Calculated properties

* Cl substituting for N in a stack of amorphous HfO2 sandwiched between TiN(001) electrodes, in the electrode's outer plane at interface 1, at a site bonded to 5 Ti, 8.6×10¹³ per cm²: DFT-HSE06 (remark: one site in one model) qB(Cl), the net Bader charge -0.82 e